* LiSr<sub>2</sub>LaTe<sub>4</sub> [P2/m, monoclinic]: r²SCAN+rVV10 minimum lithium–tellurium bond distance d<sub>min</sub> 3.14 Å, minimum lanthanum–tellurium bond distance d<sub>min</sub> 3.18 Å, minimum strontium–tellurium bond distance d<sub>min</sub> 3.28 Å
* K<sub>3</sub>TlNp<sub>2</sub>Se<sub>6</sub> [C2/m, monoclinic]: r²SCAN+rVV10 minimum neptunium–selenium bond distance d<sub>min</sub> 2.68 Å, minimum potassium–selenium bond distance d<sub>min</sub> 3.16 Å, minimum thallium–selenium bond distance d<sub>min</sub> 3.18 Å